Calculated properties

Compound, Space group, System, Theory, Result
Li2ClF, P4/mmm, +3% uniaxial strain along [100], GGA-PBE, lowest optical phonon at the zone centre (negative if imaginary) -258.1 cm⁻¹; mean electronic relative permittivity 2.518; long-wavelength refractive index (mean over directions) 1.587
KNaH2, P4/mmm, +4.5% shear deformation between [110] and [001], PET-OMat-S (machine-learned potential), lowest optical phonon at the zone centre (negative if imaginary) -132.7 cm⁻¹